clean ruthenium (0001) surface, reaction 2 PC8H18O3* → P2C16H34O5* + H2O* at a full inhibitor layer of octylphosphonic acid (bound by OctPO3H2 → PC8H18O3* + ½ H2; 5.7 per nm²), 1.57 nm² supercell | transition-state theory on r2SCAN+rVV10 (remark: this method missed its lab check on layers' densities and losses; the reference surface relaxed to a lower form; with estimated vibrations) | activation energy of the forward reaction from the local Arrhenius slope at 250 °C: 2.00 eV | log10 of the forward pre-exponential factor (in s⁻¹) at 250 °C: 13.7 | log10 of the forward rate constant in s⁻¹ at 250 °C: -5.6 | log10 of forward reaction events per site per second at 250 °C, disregarding the reverse reaction: -5.6
clean tungsten (110) surface, reaction Ta(NMe2)5 → Ta(NMe2)4* + NMe2* (Ta(NMe2)5 = pentakis(dimethylamido)tantalum) at a full inhibitor layer of butanethiol (bound by BuSH → C4H9S* + ½ H2; 6.1 per nm²), 1.48 nm² supercell | rev-vdW-DF2//r2SCAN+rVV10 (remark: not checked against measurements; a surface atom is drawn up, over an unknown barrier; from a constrained structure, not a true saddle; its electronic state is in doubt) | energy of the transition state with respect to the separated reactants: 10.46 eV | activation barrier from the adsorbed state: 10.93 eV | inhibitor-induced shift in transition-state energy (inhibited minus uninhibited surface, each at its best site): 12.49 eV
amorphous Si3N4 with 4.3 NH2 and 4.3 NH per 100 Å² of surface, bis(ethylcyclopentadienyl)ruthenium adsorbed on a full inhibitor layer of (3-aminopropyl)triethoxysilane (bound by APTES → SiC9H22NO3* + H*; 1.7 per nm²), 1.16 nm² supercell | transition-state theory on ωB97M-V//r2SCAN+rVV10 (remark: not checked against measurements; one patch of a glass that a learned potential made; the reference layer relaxed to a lower form; the slab has a lower form; with estimated vibrations) | activation energy for molecular desorption from the Arrhenius equation at 250 °C: 0.99 eV | log10(k_des/s⁻¹) for molecular desorption at 150 °C: 6.4 | log10(k_des/s⁻¹) for molecular desorption at 250 °C: 8.7 | log10(k_des/s⁻¹) for molecular desorption at 350 °C: 10.2
(0001) surface of wurtzite CoO bearing 5.7 bridging OH groups per square nanometre, representing cobalt native oxide, reaction C3H9OSi* + H* → C3H10OSi at a full inhibitor layer of (dimethylamino)trimethylsilane (bound by SiMe3(NMe2) + H* → SiC3H9* + C2H7N; 2.8 per nm²), 1.40 nm² supercell | transition-state theory on optB88-vdW//r2SCAN+rVV10 (remark: r2SCAN+rVV10 missed its lab check on layers' densities and losses; this method nearly closes the oxide's gap) | Arrhenius activation energy of the gaseous product's desorption step, 250 °C: 1.06 eV | decadic logarithm of the rate constant for release of the gaseous product from the surface in s⁻¹ at 250 °C: 7.5
pristine TiN(100), reaction Ru(cymene)(chd) → Ru(cymene)* + chd* (Ru(cymene)(chd) = (1,3-cyclohexadiene)(p-cymene)ruthenium) at a full inhibitor layer of aniline (bound by aniline → C6H6N* + ½ H2; 4.5 per nm²), less one molecule per cell,, 1.78 nm² supercell | r2SCAN+rVV10 (remark: not checked against measurements; a structure isn't fully relaxed; from a constrained structure, not a true saddle; its electronic state is in doubt; the inhibitors move aside, over an unknown barrier) | activation barrier from the adsorbed state: 5.65 eV
Cu2O(100) with 5.6 bridging OH per nm² (a model of copper's native oxide), carrying the product of O-H* + Mo(NtBu)2(NMe2)2 → O-Mo(NtBu)2(NMe2)* + HNMe2, H2 adsorbed, 1.43 nm² supercell | HSE06-D3(BJ)//r2SCAN+rVV10 (remark: not checked against measurements) | energy change on adsorption of the intact molecule (negative if bound): -0.12 eV
Si0.5Ge0.5(100):OH,H with OH on Si and H on Ge in each dimer, alternating sides along the row, reaction O-H* + Hf(NMe2)4 → O-Hf(NMe2)3* + HNMe2 (Hf(NMe2)4 = tetrakis(dimethylamido)hafnium) at a full inhibitor layer of (dimethylamino)trimethylsilane (bound by SiMe3(NMe2) + H* → SiC3H9* + C2H7N; 3.3 per nm²), less one molecule per cell,, cell footprint 1.22 nm², gas pressure set to 10 Pa | transition-state theory on r2SCAN+rVV10 (remark: not checked against measurements; from a constrained structure, not a true saddle; one random arrangement of the alloy; with estimated vibrations) | Arrhenius Ea of the reaction from the adsorbed state at 250 °C: 0.23 eV | log10 of the frequency factor for reaction of the adsorbed molecule in s⁻¹ at 250 °C: 8.8 | log10 of the rate constant from the adsorbed state in s⁻¹ at 250 °C: 6.6 | log10(k_rev/s⁻¹) at 250 °C: 5.3 | log10 of the reactive sticking coefficient at 250 °C: -6.0
amorphous SiO2 with 4.1 OH per nm², tricarbonyl(trimethylenemethane)ruthenium adsorbed on a full inhibitor layer of phenol (bound by phenol + OH* → C6H5O* + H2O; 4.1 per nm²), 1.45 nm² cell, gas at 10 Pa | transition-state theory on rev-vdW-DF2//r2SCAN+rVV10 (remark: not checked against measurements; one patch of a glass that a learned potential made; the slab has a lower form; with estimated vibrations) | log10 of the equilibrium site occupancy (fraction of sites) by the intact molecule at 250 °C, neglecting reactions: -10.2
clean copper (100) surface, reaction Ru(tmm)(CO)3 → Ru(tmm)(CO)2* + CO* (Ru(tmm)(CO)3 = tricarbonyl(trimethylenemethane)ruthenium) at a full inhibitor layer of butanethiol (bound by BuSH → C4H9S* + ½ H2; 5.9 per nm²), 1.01 nm² supercell | r2SCAN+rVV10 (remark: not checked against measurements; a higher saddle may lie on the way; a surface atom is drawn up, over an unknown barrier; an unconfirmed saddle) | energy of the transition state with respect to the separated reactants: 2.84 eV | activation barrier from the adsorbed state: 3.21 eV | inhibitor-induced shift in transition-state energy (inhibited minus uninhibited surface, each at its best site): 4.08 eV
amorphous HfO2 surface bearing 6.7 OH groups per nm², diethylzinc adsorbed on a full inhibitor layer of aniline (bound by aniline + OH* → C6H6N* + H2O; 4.2 per nm²), 1.19 nm² supercell | transition-state theory on optB88-vdW//r2SCAN+rVV10 (remark: not checked against measurements; one patch of a glass that a learned potential made; with estimated vibrations) | activation energy for molecular desorption from the Arrhenius equation at 250 °C: 0.57 eV | log10(k_des/s⁻¹) for molecular desorption at 150 °C: 10.2 | log10(k_des/s⁻¹) for molecular desorption at 250 °C: 11.5 | log10(k_des/s⁻¹) for molecular desorption at 350 °C: 12.4
θ-phase TaN(0001) capped by one monolayer of NH in the next N positions, tetrakis(dimethylamido)hafnium adsorbed, cell footprint 0.89 nm², gas pressure set to 10 Pa | transition-state theory on rev-vdW-DF2//r2SCAN+rVV10 (remark: not checked against measurements; a structure isn't fully relaxed; its electronic state is in doubt) | log10 of the equilibrium site occupancy (fraction of sites) by the intact molecule at 250 °C, neglecting reactions: -8.8
amorphous MoO3 with 4.1 OH per nm² (a model of molybdenum's native oxide), carrying the product of O-H* + Ru(acac)2(CO)2 → O-Ru(acac)(CO)2* + Hacac, H2 adsorbed, 1.46 nm² supercell | transition-state theory on optB88-vdW//r2SCAN+rVV10 (remark: not checked against measurements; one patch of a glass that a learned potential made; the precursor's own reaction is doubtful) | log10(k_des/s⁻¹) for molecular desorption at 150 °C: 12.9 | log10(k_des/s⁻¹) for molecular desorption at 250 °C: 12.8 | log10(k_des/s⁻¹) for molecular desorption at 350 °C: 12.8 | log10(k_des/s⁻¹) for molecular desorption at 450 °C: 12.7
W native oxide, modeled as a-WO3 with 4.1 OH/nm², MoO2Cl2 adsorbed on a full inhibitor layer of 3-hexyne (bound by hexyne + H* → C6H11*; 2.7 per nm²), less one molecule per cell,, cell footprint 1.46 nm², gas pressure set to 10 Pa | transition-state theory on rev-vdW-DF2//r2SCAN+rVV10 (remark: not checked against measurements; one patch of a glass that a learned potential made; with estimated vibrations) | log10 of the equilibrium site occupancy (fraction of sites) by the intact molecule at 400 °C, neglecting reactions: -10.0
bare TiN(100) versus amorphous Si3N4 with 4.3 NH2 and 4.3 NH per nm², initial uptake of tris(acetylacetonato)rhodium with no inhibitor, precursor at 10 Pa | transition-state theory on optB88-vdW//r2SCAN+rVV10 (no better than guessing on published processes) (remark: r2SCAN+rVV10 missed its lab check on sticking probabilities; first steps on ideal surfaces, not a film's selectivity; one patch of a glass that a learned potential made; the slab has a lower form; this approach missed its lab check on selectivity; uptake on Si3N4 may be too low; uptake on TiN(100) may be too high) | decimal log of the ratio of uptake rates on TiN(100) and on Si3N4 at 150 °C: 11.8 | decimal log of the ratio of uptake rates on TiN(100) and on Si3N4 at 250 °C: 10.7 | decimal log of the ratio of uptake rates on TiN(100) and on Si3N4 at 350 °C: 10.1
bare Co(0001), (1,3-cyclohexadiene)(p-cymene)ruthenium adsorbed, 1.47 nm² cell | transition-state theory on optB88-vdW//r2SCAN+rVV10 (remark: not checked against measurements; a lower, reacted state exists) | activation energy for molecular desorption from the Arrhenius equation at 250 °C: 1.23 eV | log10(k_des/s⁻¹) for molecular desorption at 150 °C: 4.2 | log10(k_des/s⁻¹) for molecular desorption at 250 °C: 7.0 | log10(k_des/s⁻¹) for molecular desorption at 350 °C: 8.9 | log10(k_des/s⁻¹) for molecular desorption at 450 °C: 10.2
amorphous Al2O3 surface bearing 7.2 OH groups per nm², reaction O-[C3H9Si]* + WOCl4 → O-WCl4(O[C3H9Si])* at a full inhibitor layer of (dimethylamino)trimethylsilane (bound by SiMe3(NMe2) + H* → SiC3H9* + C2H7N; 2.7 per nm²), cell footprint 1.11 nm², gas pressure set to 10 Pa | transition-state theory on rev-vdW-DF2//r2SCAN+rVV10 (remark: not checked against measurements; one patch of a glass that a learned potential made; the product can fall back, so it assumes a further step that takes 1 s; the slab has a lower form; with estimated vibrations) | log10 of the site-normalized net reaction rate in s⁻¹ at 250 °C, with competing channels neglected: -10.9 | log10 of the site-normalized net reaction rate in s⁻¹ at 400 °C, with competing channels neglected: -9.5 | log10 of the site-normalized net reaction rate in s⁻¹ at 550 °C, with competing channels neglected: -10.3
clean molybdenum (110) surface, reaction MoO2Cl2 → MoOCl2* + O* at a full inhibitor layer of (dimethylamino)dimethyl(octyl)silane (bound by SiMe2(nOct)(NMe2) → SiC12H28N* + ½ H2; 2.6 per nm²), 1.54 nm² supercell | rev-vdW-DF2//r2SCAN+rVV10 (remark: not checked against measurements; other bonds change too) | reaction energy from the separated reactants to the adsorbed products: -3.43 eV
dimerized Ge(100)-(2×1) surface saturated with one H atom per dimer atom, reaction Ge-H* + MoCl5 → Ge-Cl* + MoHCl4, cell footprint 1.28 nm², gas pressure set to 10 Pa | transition-state theory on r2SCAN+rVV10 (remark: this method missed its lab check on sticking probabilities; a lower path may exist; an electron probably moves on adsorption; with estimated vibrations) | log10 of the site-normalized net reaction rate in s⁻¹ at 150 °C, with competing channels neglected: 1.3 | log10 of the site-normalized net reaction rate in s⁻¹ at 250 °C, with competing channels neglected: 0.9 | log10 of the site-normalized net reaction rate in s⁻¹ at 350 °C, with competing channels neglected: 0.6 | log10 of the site-normalized net reaction rate in s⁻¹ at 450 °C, with competing channels neglected: 0.5
model ruthenium native oxide, disordered RuO2 on Ru(0001), OH density 3.8 per nm², reaction Ru(EtCp)2 → C14H17Ru* + H* (by C-H scission; Ru(EtCp)2 = bis(ethylcyclopentadienyl)ruthenium) at a full inhibitor layer of bis(dimethylamino)dimethylsilane (bound by SiMe2(NMe2)2 + H* → SiC4H12N* + C2H7N; 1.9 per nm²), cell footprint 1.57 nm², gas pressure set to 10 Pa | transition-state theory on optB88-vdW//r2SCAN+rVV10 (remark: not checked against measurements; an unconfirmed saddle; its electronic state is in doubt; one patch of a glass that a learned potential made; the product can fall back, so it assumes a further step that takes 1 s; with estimated vibrations) | log10 of the site-normalized net reaction rate in s⁻¹ at 150 °C, with competing channels neglected: -38.1 | log10 of the site-normalized net reaction rate in s⁻¹ at 250 °C, with competing channels neglected: -33.6 | log10 of the site-normalized net reaction rate in s⁻¹ at 350 °C, with competing channels neglected: -30.5
AlN(0001), with NH2 on three in four of the top Al atoms and NH3 on the rest, carrying the product of Ru(PhEt)(Et-chd) → Ru(PhEt)* + Et-chd, H2 adsorbed, 1.00 nm² supercell | HSE06-D3(BJ)//r2SCAN+rVV10 (remark: not checked against measurements; includes a rearrangement of the surface; the polar slab has an unscreened field; the precursor's own reaction is doubtful) | energy change on adsorption of the intact molecule (negative if bound): -0.04 eV
hydroxyl-covered hexagonal La2O3(0001) (OH coverage 10.0 nm⁻²), reaction Ru(tmm)(CO)3 → Ru(tmm)(CO)2* + CO (Ru(tmm)(CO)3 = tricarbonyl(trimethylenemethane)ruthenium) at a full inhibitor layer of butanethiol (bound by BuSH + OH* → C4H9S* + H2O; 5.8 per nm²), less one molecule per cell,, cell footprint 1.20 nm², gas pressure set to 10 Pa | transition-state theory on r2SCAN+rVV10 (remark: not checked against measurements; from a constrained structure, not a true saddle; the slab has a lower form; the surface has many forms, and lower ones may exist; with estimated vibrations) | log10 of the frequency factor for reaction of the adsorbed molecule in s⁻¹ at 250 °C: 12.3 | log10 of the rate constant from the adsorbed state in s⁻¹ at 250 °C: -24.7
4H-SiC(0001):H (one Si–H bond per topmost Si), reaction Si-H* + MoF6 → Si-F* + MoHF5, 0.98 nm² supercell | HSE06-D3(BJ)//r2SCAN+rVV10 (remark: r2SCAN+rVV10 missed its lab check on barriers; on the hexagonally stacked one of this polytype's two terraces) | energy of the transition state with respect to the separated reactants: 1.04 eV
a-Ta2O5, 4.7 OH·nm⁻², with O-Ru(C5H5)* from ruthenocene (O-H* + RuCp2 → O-Ru(C5H5)* + CpH), reaction Ru(C5H5)* + H2 → RuH* + CpH, 1.27 nm² supercell | r2SCAN+rVV10 (remark: not checked against measurements; from a constrained structure, not a true saddle; one patch of a glass that a learned potential made; the reference surface relaxed to a lower form; the slab has a lower form) | energy of the transition state with respect to the separated reactants: 0.27 eV